Computed values

We ran HSE06 on BaCaLa2Rh [P4/mmm] and found that its average DOS within approximately ±0.4 eV of the Fermi level is 0.779 states/eV per atom. We ran HSEsol on a neutral Zr interstitial in Al4HfZr2C6 [R-3m] (52-atom cell) and found that its average DOS within approximately ±0.4 eV of the Fermi level is 0.055 states/eV per atom. We ran PBEsol on a Zn(Nb) center in A15 Nb3Pt [No. 223] (1 out of 24) and found that its average DOS within approximately ±0.4 eV of the Fermi level is 0.962 states/eV per atom. When Zn substituting for In in Au5InGe [P4/mmm] (1 in 4) is calculated with PBEsol, the average DOS within approximately ±0.4 eV of the Fermi level is 0.317 states/eV per atom. When Sc3O [No. 182] is calculated with PBEsol, the average DOS within approximately ±0.4 eV of the Fermi level is 1.241 states/eV per atom. When Zn2Al3 [No. 164] is calculated with r2SCAN+SOC, the average DOS within approximately ±0.4 eV of the Fermi level is 0.340 states/eV per atom. We ran LDA on an Au(Ge) center in Mn3Ge [No. 221] (1 out of 8) and found that its average DOS within approximately ±0.4 eV of the Fermi level is 1.269 states/eV per atom, its spin polarization near EF is 41.36 %, its total magnetization of the cell is 35.15 μ_B and its largest local spin magnetic moment μ_spin is 1.575 μ_B. When a neutral Te vacancy in Zr2BTe [P63/mmc] (32-atom cell) is calculated with r2SCAN+SOC, the average DOS within approximately ±0.4 eV of the Fermi level is 0.485 states/eV per atom. We ran HSE06 on a Ni(Ir) center in L10 NbIr (1 out of 16) and found that its average DOS within approximately ±0.4 eV of the Fermi level is 0.617 states/eV per atom. When a Ni(Cu) (q = 0) center in Mg2NiCu3 [No. 166] (periodic cell with 24 atoms) is calculated with PBEsol, the average DOS within approximately ±0.4 eV of the Fermi level is 0.472 states/eV per atom. When a Va(Si) (q = 0) center in YbPd2Si2 [No. 139] (periodic cell with 25 atoms) is calculated with r2SCAN, the average DOS within approximately ±0.4 eV of the Fermi level is 0.478 states/eV per atom. We ran r2SCAN+rVV10 on CrRh2Sn [No. 139] and found that its average DOS within approximately ±0.4 eV of the Fermi level is 0.517 states/eV per atom and its largest local spin magnetic moment μ_spin is 3.242 μ_B. We ran rev-vdW-DF2 on a neutral Rh-on-Al antisite in Ti2RhPtCu2Al2 [P-4m2] (32-atom cell) and found that its average DOS within approximately ±0.4 eV of the Fermi level is 0.630 states/eV per atom. When Ni substituting for Fe in Y2FeZnC [P4/mmm] (1 in 6) is calculated with r2SCAN, the average DOS within approximately ±0.4 eV of the Fermi level is 0.453 states/eV per atom. We ran HSE06 on a Bi(V) center in a sheet of HfVS2Se2 (1 out of 6) and found that its average DOS within approximately ±0.4 eV of the Fermi level is 0.119 states/eV per atom, its spin polarization near EF is 13.03 %, its total magnetization of the cell is 4.243 μ_B and its largest local spin magnetic moment μ_spin is 1.244 μ_B. When a N(i) (q = 0) center in Sr2Ca6IrPd [No. 225] (periodic cell with 40 atoms) is calculated with HISS, the average DOS within approximately ±0.4 eV of the Fermi level is 0.566 states/eV per atom. We ran AM05 on CoNi2InSb [No. 187] and found that its average DOS within approximately ±0.4 eV of the Fermi level is 0.837 states/eV per atom. We ran r2SCAN on a Mo(Ti) center in TiNb2Al2 [No. 127] (1 out of 6) and found that its average DOS within approximately ±0.4 eV of the Fermi level is 0.651 states/eV per atom. We ran r2SCAN+SOC on Ag2Cu [No. 156] and found that its average DOS within approximately ±0.4 eV of the Fermi level is 0.263 states/eV per atom. We ran vdW-DF2 on Zr3Sb4 [I4/mmm] and found that its average DOS within approximately ±0.4 eV of the Fermi level is 0.614 states/eV per atom. We ran HSE06 on PtAu2Zn [I-4m2] and found that its average DOS within approximately ±0.4 eV of the Fermi level is 0.208 states/eV per atom. We ran HSE06 on an In(Al) center in Zn3Al [No. 139] (1 out of 8) and found that its average DOS within approximately ±0.4 eV of the Fermi level is 0.289 states/eV per atom. We ran r2SCAN+rVV10 on Ta2Ru3Co3 [No. 115] and found that its average DOS within approximately ±0.4 eV of the Fermi level is 1.004 states/eV per atom. When a Va(Si) (q = 0) center (next to 3 Ge, 2 Mo, 2 Si and 3 W) in W2MoGe3Si3 [No. 8] (periodic cell with 27 atoms) is calculated with r2SCAN+rVV10, the average DOS within approximately ±0.4 eV of the Fermi level is 0.348 states/eV per atom. We ran PBEsol on a Ge(Ti) center in alpha-TiAu (1 out of 16) and found that its average DOS within approximately ±0.4 eV of the Fermi level is 0.588 states/eV per atom. When Mg2ZnHgF4 [No. 10] is calculated with r2SCAN, the average DOS within approximately ±0.4 eV of the Fermi level is 0.112 states/eV per atom and the formation energy referenced to the R-3m phases of MgHgF2 and MgZnF2 is 0.487 meV atom⁻¹. When CuAgBrCl3 [No. 1] is calculated with rev-vdW-DF2, the average DOS within approximately ±0.4 eV of the Fermi level is 0.629 states/eV per atom. When a Ga(Sn) center (site 2 of 2) in CaPd12Sn3 [No. 123] (1 out of 6) is calculated with r2SCAN, the average DOS within approximately ±0.4 eV of the Fermi level is 0.552 states/eV per atom. We ran optB88-vdW on a Va(Si) (q = 0) center in Ni4GeSi [No. 99] (periodic cell with 24 atoms) and found that its average DOS within approximately ±0.4 eV of the Fermi level is 0.581 states/eV per atom. We ran LDA on Ti2MoCo [No. 123] and found that its average DOS within approximately ±0.4 eV of the Fermi level is 0.974 states/eV per atom and its largest local spin magnetic moment μ_spin is 0.000 μ_B. We ran SG4 on a Hf(Y) center in MgYSc4 [No. 123] (1 out of 4) and found that its average DOS within approximately ±0.4 eV of the Fermi level is 1.587 states/eV per atom. When a B(C) center (site 3 of 7) in silicon carbide [No. 8] (B doping level: 7.14%) is calculated with HSE06, the average DOS within approximately ±0.4 eV of the Fermi level is 0.023 states/eV per atom.